MnRuTe$_{4}$ (manganese ruthenium telluride) in P2/m; DFT (r2SCAN); enthalpy of formation -0.33 eV per atom
Rb$_{5}$AgPu$_{6}$Cl$_{36}$ (rubidium silver plutonium chloride) in R3; r2SCAN+U; enthalpy of formation -1.74 eV per atom
MnPd$_{15}$AsS$_{15}$ in P1; DFT (r2SCAN); enthalpy of formation -0.46 eV per atom
Zr5Pb3O in P63/mcm; DFT (r2SCAN); enthalpy of formation -0.90 eV per atom
YTaN$_{2}$ (yttrium tantalum nitride) in P6$_{3}$/mmc; DFT (r2SCAN); enthalpy of formation -1.63 eV per atom
TaCu$_{3}$Po$_{3}$Se in Pma2; DFT (r2SCAN); enthalpy of formation -0.20 eV per atom
WMo$_{35}$N$_{19}$ (tungsten molybdenum nitride) in Cm; DFT (r2SCAN); enthalpy of formation -0.35 eV per atom
ZnInGeAs3 in Cm; r2SCAN+rVV10; enthalpy of formation -0.24 eV per atom
BaAu2O2 in I41/amd; DFT (PBEsol); enthalpy of formation -1.15 eV per atom
BaY$_{2}$GeO$_{3}$N$_{2}$ in Fmmm; PBE0; enthalpy of formation -2.16 eV per atom
LiSr$_{4}$CuSe$_{2}$F$_{6}$ in P$\bar{4}$m2; DFT (r2SCAN); enthalpy of formation -3.25 eV per atom
NaOH·H2O in P21/c; r2SCAN+rVV10; enthalpy of formation -1.29 eV per atom; vs expt.: NaOH(H2O) (Pbca): formation enthalpy -732.7 kJ/mol, or -1.266 eV/atom (298 K)
Ta$_{2}$S (tantalum sulfide) in P4/nmm; vdW-DF3-opt2; enthalpy of formation -0.64 eV per atom
Mg$_{2}$Ga$_{2}$Al$_{4}$O$_{11}$ (magnesium gallium aluminum oxide) in C2/m; DFT (r2SCAN); enthalpy of formation -2.83 eV per atom
CoAl$_{3}$O$_{6}$ (cobalt aluminum oxide) in R$\bar{3}$c; r2SCAN+U; enthalpy of formation -2.83 eV per atom
Ca$_{2}$O(SO$_{4}$) in P2$_{1}$/c; r2SCANh; enthalpy of formation -2.57 eV per atom
YCu$_{3}$O$_{6}$ (yttrium copper oxide) in C2/m; r2SCAN+U+rVV10; enthalpy of formation -1.39 eV per atom
Ba$_{2}$SrTi$_{2}$O$_{7}$ (barium strontium titanium oxide) in R$\bar{3}$m; DFT (r2SCAN); enthalpy of formation -3.28 eV per atom
MoO$_{2}$ (molybdenum oxide) in Pnma; DFT (r2SCAN); enthalpy of formation -2.08 eV per atom; vs expt.: MoO2 (P21/c): formation enthalpy -583.7 kJ/mol (298 K, nonstoichiometric compound)
K$_{6}$Si$_{2}$H$_{5}$S$_{4}$F in P2$_{1}$; HSEsol; enthalpy of formation -0.99 eV per atom
Ta$_{6}$B$_{4}$C$_{5}$ in P$\bar{3}$m1; DFT (r2SCAN); enthalpy of formation -0.49 eV per atom
NaZr$_{6}$C$_{2}$ (sodium zirconium carbide) in P$\bar{3}$m1; DFT (r2SCAN); enthalpy of formation -0.42 eV per atom
Sc$_{2}$Te$_{3}$ (scandium telluride) in P2$_{1}$/m; r2SCAN+rVV10; enthalpy of formation -1.40 eV per atom
intermetallic ErPt$_{2}$Ga in P6$_{3}$/mmc; DFT (r2SCAN); enthalpy of formation -1.18 eV per atom